[LDA] tetragonal SnCSi14 (P-42m): density = 2.878 g/cm³, mean distance to the nearest neighbour = 2.221 Å, lattice constant a = 5.340 Å, lattice constant c = 10.60 Å, mean distance from the C site to its 4 nearest neighbours = 1.972 Å
[PBE] Sr2FeNbO6 (P4/mmm): density = 5.452 g/cm³, mean distance to the nearest neighbour = 2.116 Å, lattice constant a = 3.967 Å, lattice constant c = 8.131 Å, mean distance from the Fe site to its 6 nearest neighbours = 2.023 Å
[PBEsol] VTiGe2Si2 (F222): density = 5.927 g/cm³, mean distance to the nearest neighbour = 2.539 Å, lattice constant a = 4.773 Å, lattice constant b = 8.239 Å, lattice constant c = 8.556 Å, mean distance from the V site to its 10 nearest neighbours = 2.671 Å
[PBEsol] B3 MgO: density = 2.802 g/cm³, mean distance to the nearest neighbour = 1.980 Å, lattice constant a = 4.572 Å, mean distance from the Mg site to its 4 nearest neighbours = 1.980 Å [observed: MgO (periclase, Fm-3m): density 3583 kg/m³]
[PBEsol] FeSi-type RuSi (P213), -0.75% biaxial strain in the (001) plane: density = 8.373 g/cm³, mean distance to the nearest neighbour = 2.377 Å, shortest distance from Ru to its first shell of neighbours = 2.377 Å, longest distance from Ru to its first shell of neighbours = 2.872 Å, strain normal to the (001) plane = 0.853 % [observed: unstrained RuSi (cubic, T^4, P213): density 8.3 g/cm³]
[PBEsol] orthorhombic Ga2InN2As (Imm2): density = 6.206 g/cm³, mean distance to the nearest neighbour = 2.094 Å, lattice constant a = 3.435 Å, lattice constant b = 3.630 Å, lattice constant c = 15.33 Å, mean distance from the N site to its 4 nearest neighbours = 2.058 Å
[PBEsol] rocksalt SrO, -2% uniaxial strain along [001]: density = 5.145 g/cm³, mean distance to the nearest neighbour = 2.516 Å, shortest distance from O to its first shell of neighbours = 2.516 Å, longest distance from O to its first shell of neighbours = 2.578 Å, mean transverse strain = 0.430 % [observed: unstrained SrO (rock salt, Fm-3m): density 4.99 g/cm³ (300 K, X-ray density)]
[PBEsol] tetragonal Co2ThGe2 (P4/nmm), spins alternating (100) planes: density = 10.31 g/cm³, mean distance to the nearest neighbour = 2.512 Å
[r2SCAN] rhombohedral GaAg3O3 (R32): density = 6.954 g/cm³, mean distance to the nearest neighbour = 1.959 Å, lattice constant a = 10.81 Å, lattice constant c = 3.123 Å, mean distance from the Ga site to its 3 nearest neighbours = 1.776 Å
[PBEsol] Co6PtMn (P4/mmm): density = 11.39 g/cm³, mean distance to the nearest neighbour = 2.461 Å, lattice constant a = 3.532 Å, lattice constant c = 7.053 Å, mean distance from the Mn site to its 12 nearest neighbours = 2.465 Å
[PBE] GaN (P-6m2): density = 6.738 g/cm³, mean distance to the nearest neighbour = 2.182 Å, lattice constant a = 2.980 Å, lattice constant c = 2.683 Å, shortest distance from Ga to another atom = 2.182 Å [observed: GaN (wurtzite, P63mc): density 6.15 g/cm³]
[r2SCAN] hexagonal BBr3 (P63/m): density = 3.541 g/cm³, mean distance to the nearest neighbour = 2.366 Å, lattice constant a = 9.292 Å, lattice constant c = 3.142 Å, mean distance from the B site to its 9 nearest neighbours = 2.751 Å [observed: density 3.41 g/cm³ (hexagonal, calculated from unit cell), a = 6.406, c = 6.864 Å (BCl3 type, 90 K)]